Simulation summary

## trigonal PtS₄Sn (#156)
LDA results
remark: doubtful
hole eff. mass (directional harmonic avg.): 1.015 m0

## Pb2GaNbO6 (P4/mmm)
mBJ results
hole eff. mass (directional harmonic avg.): 0.619 m0

## InAlP2 (P-4m2), -2% uniaxial strain along [001]
GLLB-SC results
hole eff. mass (directional harmonic avg.): 0.305 m0

## trigonal Al₂LaO₆Sc (#164)
r²SCAN results
hole eff. mass (directional harmonic avg.): 1.740 m0

## monoclinic Al₃As₅Ga₃Sb (#8), +2% biaxial strain in the (001) plane
PBE+D3(BJ) results
hole eff. mass (directional harmonic avg.): 0.118 m0
E(ε) − E(0): 8.394 meV per atom
average of the two in-plane principal stresses (tension taken as positive): 2.760 GPa

## InGa3S4 (P3m1)
LDA results
hole eff. mass (directional harmonic avg.): 0.348 m0

## triclinic Ag₂As₂HgMgS₆ (#1)
r²SCAN results
remark: doubtful
hole eff. mass (directional harmonic avg.): 1.140 m0

## monoclinic H₂O₄SiZn (#6)
GGA-PBEsol results
hole eff. mass (directional harmonic avg.): 1.311 m0